First-principles data

| crystal | space group | system | theory | remark | result |
|---|---|---|---|---|---|
| AlBa₃Bi₄Sc | Cm, monoclinic | - | PBEsol | - | volume 36.2 Å³/atom |
| Ga2Se5 | C2/m | sheet, 1 layer | LDA | - | formation energy -0.33 eV/atom |
| La2Ir4GeSi3 | P-4m2 | neutral Si vacancy (5-fold site), 30-atom cell | HSE06 | - | density of states within about 0.4 eV of the Fermi level 0.377 states/eV per atom |
| Cu₂Sc₃Zn₃ | P-62m, hexagonal | substitutional Ga on the Zn site, substituted fraction x = 1/9 | r²SCAN | - | lattice constant a 6.678 Å; lattice constant c 3.559 Å; mean distance from the doped site to its 10 nearest neighbours 2.837 Å; change in volume per atom 0.112 % |
| RuSi₂Ta₂ | C2/m, monoclinic | - | r²SCAN | - | density of states within about 0.2 eV of the Fermi level 0.398 states/eV per atom |
| ClSbSe | R-3m, rhombohedral | 2D sheet, 3-layer slab | PBEsol+D3(BJ) | doubtful | ionization energy 6.40 eV |
| Ga₂SnSr₅ | Fmmm, orthorhombic | neutral vacant Ga site, 32-atom supercell | HSE06 | - | density of states within about 0.4 eV of the Fermi level 0.631 states/eV per atom |
| Bi₃F₁₆Fe₂Sb | Cm, monoclinic | - | r²SCAN | - | largest spin moment on one atom 3.548 μB; energy of mixing from FeBi2F8 and FeSb2F8 in the C2/m structure 9.241 meV/atom |
| In₄N₅Sc | Cm, monoclinic | neutral vacant In site (site 4 of 4), 30-atom supercell | vdW-DF2 | - | net spin moment of the cell 3 μB; largest spin moment on one atom 0.696 μB |
| As₄BrKO₆ | P6/mmm, hexagonal | neutral vacant As site, 36-atom supercell | HISS | doubtful: the run may have ended in a false, metastable or unconverged electronic or spin state | calculated gap between filled and empty levels 1.257 eV; net spin moment of the cell 3 μB |
| CrN₃Sr₂ | P-1, triclinic | substitutional Ba on the Sr site (site 1 of 2), substituted fraction x = 1/12 | r²SCAN | - | lattice constant a 5.763 Å; lattice constant b 5.965 Å; lattice constant c 6.667 Å; mean distance from the doped site to its 6 nearest neighbours 2.764 Å; change in volume per atom 1.457 % |
| (11-20)-oriented InScZn surface | P6₃mc, hexagonal | 4.5 Å thick film | PBEsol | - | calculated band gap 0.00 eV |
| Hf₃La₄O₁₂ | R-3, rhombohedral | - | PBEsol | doubtful | hole mass (harmonic mean over directions) 1.123 m_e |
| (100)-oriented Ge₂PbSr₂ surface | Cmmm, orthorhombic | 8.1 Å thick film | v2-sregTM | - | work function 3.20 eV |
| (11-20)-oriented PtSbSe surface | P3m1, trigonal | 7.8 Å thick film | BEEF-vdW | - | density of states within about 0.2 eV of the Fermi level 0.306 states/eV per atom |
| WC-type niobium nitride | - | substitutional Zn on the Nb site, 5.56% Zn doping | HSE06 | - | density of states within about 0.4 eV of the Fermi level 0.151 states/eV per atom |
| β-PbO2 | P42/mnm | (100) surface, 10.0 Å film | PBEsol | - | surface energy 0.83 J/m2 |
| Ag₂AsSbSe₂ | Pmn2₁, orthorhombic | - | PBEsol | - | formation energy -0.03 eV/atom |
| (110)-oriented Ag₄Au₅Pt surface | P4/mmm, tetragonal | 8.1 Å thick film | PBEsol | - | work function 4.91 eV |
| Mg₂Ni₃Si | R-3m, rhombohedral | neutral vacant Mg site, 24-atom supercell | rev-vdW-DF2 | - | density of states within about 0.4 eV of the Fermi level 0.521 states/eV per atom |
| Sc3Ru2Ir | P4/mmm | - | PBEsol | - | elastic constant C33 281.2 GPa; elastic constant C44 61.93 GPa; Poisson's ratio (Hill average) 0.317; longitudinal speed of sound in a polycrystal 5.346 km/s; transverse speed of sound in a polycrystal 2.770 km/s; elastic Debye temperature 367.0 K |
| I₂PdSe₆ | P-1, triclinic | 2D sheet, 3-layer slab | HSE06+D3 | - | calculated band gap 1.80 eV |
| Mo₃Si₄Zr₂ | P2₁/c, monoclinic | neutral vacant Zr site, 36-atom host supercell, chemical potentials taken from the elemental phases | PBEsol | - | formation energy 3.13 eV |
| Sc4C3 | I-43d | Fe substituting for Sc, 1 in 16 | HSE06 | doubtful: the moment doesn't fit the electron count, so bands are partly filled on this k-mesh | calculated widest gap near the Fermi level 0.419 eV; calculated gap between filled and empty levels 0.000 eV; net spin moment of the cell 3.25 μB; largest spin moment on one atom 2.795 μB |